Calculated properties

crystal  symmetry  functional  largest coupling of a shear thickness vibration [%]  largest transverse coefficient e31,f of a clamped film [C/m²]  largest harvesting figure e31,f²/ε [GPa]
low-cristobalite GaPO4  -  r2SCAN meta-GGA  5.0  0.33  2.5
MgLi2Cl4  Pc  DFT (PBEsol)  16.5  0.27  1.5